DFT results

compound	space group	theory	real relative permittivity (n² − k²) at 633 nm	imaginary dielectric function ε2(633 nm)
Ca2LaAl6	P6/mmm	r²SCAN	-1.8	24